RuRhNiAl<sub>3</sub> [P4mm] was studied in r2SCAN (remark: doubtful: it includes the strain energy of another functional's geometry), where its enthalpy of formation equals -0.90 eV/atom.
Within PBEsol, CdMnTe<sub>2</sub> [P-3m1] is found to have a magnetic moment per atom of 1.21 μB per atom.
MgBrI [P3m1] (ε_[11-20] = -1.6%, uniaxial) was studied in LDA, where its volume per atom equals 28.3 Å³ per atom.
Within HSE06@PBE, ordered GaP<sub>0.5</sub>As<sub>0.5</sub> [P-4m2] (ε<sub>biax</sub> = +1% in the (100) plane) is found to have a computed smallest direct gap of 1.752 eV. In experiments on GaP0.5As0.5 (alloy, F-43m), the smallest direct gap is 2.04 eV (polycrystal, 1e+17 carriers per cm³, 300 K, electroreflectance).
PtAgRu<sub>4</sub> [P4/mmm] was studied in PBE, where its enthalpy of formation equals 1.29 eV/atom.
ordered Ga<sub>0.875</sub>Al<sub>0.125</sub>P [P-4m2] was studied in GFN1-xTB (tight binding) (remark: without LO-TO splitting), where its highest-frequency Γ mode without LO–TO splitting equals 393 cm-1.
Sc<sub>6</sub>InN<sub>7</sub> [Immm] was studied in LDA (remark: doubtful: the gap is so narrow that the bands may be inverted), where its hole eff. mass (directional harmonic avg.) equals 0.394 m₀.
ScN [P6<sub>3</sub>/mmc] ((0001)-plane biaxial strain: +1.5%, cell clamped out of plane) was studied in LDA, where its total energy per atom referenced to zero strain equals 7.361 meV/atom and its direction-averaged in-plane stress σ<sub>ip</sub> (positive for tension) equals 5.894 GPa.